Calculated properties

thermal ALD Pt on Pt(111), pulse sequence Pt(CH₃)₂(CO)₂ → O₂ → NH₃ (doses: 10 Pa for 2 s then 100 Pa for 10 s then 100 Pa for 10 s, with 5 s purges) was studied in a mean-field microkinetic model on rev-vdW-DF2 (worse than guessing on published processes) (remark: this model missed its lab check; the model has no sink for the precursor's carbon, so any that stays limits growth; saturation is unsure, as dense layers rebuild the surface; self-limited growth), where its net Pt growth per cycle at 300 °C equals 6.9 atoms/nm² and its net Pt growth per cycle at 400 °C equals 7.0 atoms/nm².